Simulation summary

2H-stacked WS2 (P63/mmc) in which manganese substitutes for 4.17% of the tungsten atoms (impurity density 7.7×10²⁰ cm⁻³) (bulk layered, fixed cell of the undoped crystal (r2SCAN+rVV10), periodic neutral dopants, C2v site, SOC excluded) was studied in LAK on r2SCAN+rVV10 geometries (remark: not checked against measurements; another form is close in energy, and other methods may prefer it; the valence band edge is ill-defined), where its theoretical mean energy of the majority-spin Mn d level in the gap (above the valence band edge) equals 0.79 eV, its theoretical bottom of the majority-spin Mn d level in the gap (above the valence band edge) equals 0.63 eV, its theoretical top of the majority-spin Mn d level in the gap (above the valence band edge) equals 0.91 eV, its filling of the majority-spin Mn d level in the gap equals 0.0 % and its share on Mn of the majority-spin Mn d level in the gap equals 51 %.